formula, symmetry, system, theory, remark, result
CrBi2CuO6, C2/m, -, DFT-r2SCAN, -, average volume per atom 12.2 Å^3/atom
ordered Cd0.5Hg0.5C2N2S2, I-4, -, OFR2, -, formation energy from the elements 0.14 eV per atom
ordered CuIn0.5Ga0.5S2, I-42m, -, DFT-r2SCAN, without LO-TO splitting, highest-frequency Γ mode without LO–TO splitting 361 cm⁻¹
Sc2GaN3, P-3m1, -, DFT-PBEsol, -, electron band mass 0.38 m₀
Sn2Zr3Sc, P-4m2, -, DFT-r2SCAN, -, ρ0 × λ (∥ c) 38.48 10⁻¹⁶ Ω m²
InGaSrS4, P4/nbm, -, DFT-HSE06, -, average volume per atom 25.0 Å^3/atom
Al4Sr, I4/mmm, -, PET-OMAD-S (machine-learned potential), without LO-TO splitting, highest-frequency Γ mode without LO–TO splitting 361 cm⁻¹
BiPb2Sr, P4/mmm, -0.8% biaxial strain parallel to (110), PET-OMat-S (machine-learned potential), -, frequency of the lowest Γ-point optical mode (negative values denote imaginary frequencies) 27.97 cm⁻¹
VMo, Pm-3m, 1 + 1 superlattice, PET-OMAD-S (machine-learned potential), -, "GH 50.91 GPa; polycrystalline Young's modulus (Hill) 141.6 GPa; Hill-averaged Poisson ratio 0.390; speed of sound (longitudinal, polycrystalline) 5.698 km/s; polycrystalline shear wave velocity 2.417 km/s; ΘD (elastic) 337.6 K"
BiAl5As2Se3, Pmm2, -, MS1, -, hole eff. mass (directional harmonic avg.) 0.263 m₀; mixing energy relative to Al5As3Se3 and Al5Bi3Se3 in the Pmm2 structure 19.04 meV atom⁻¹
Re2STe3, P-3m1, -, DFT-HSE06, -, calculated bandgap energy 0.00 eV
zinc-blende AlP, F-43m, +1% biaxial strain in the (110) plane, DFT-PBEsol, -, elastic strain energy 2.200 meV atom⁻¹; mean in-plane stress σ∥ (positive = tensile) 1.728 GPa